Simulation summary

Ru6 Ta1 Ti5(001) surface in Immm, 19.5 Å film; DFT-HSE06; theoretical VBM–CBM gap 0.00 eV
Al2 Ru1 Ti1 in F-43m; WC; theoretical VBM–CBM gap 0.52 eV